crystal, theory, remark, singlet–triplet gap (ES − ET) [kJ/mol]
gaseous Rh(GeH2Cl)Cl2, ωB97M-V//ωB97X-D3(BJ), -, 2.6
gaseous Mo(SiBrCl2)Br3, ωB97M-V//ωB97X-D3(BJ), "the singlet is spin-contaminated, so the true gap may be twice this", 37.3
gaseous Ir(SiClF2)Cl2, PW6B95-D3(BJ)//ωB97X-D3(BJ), "the singlet is spin-contaminated, so the true gap may be twice this; strong spin-orbit coupling is left out", 15.3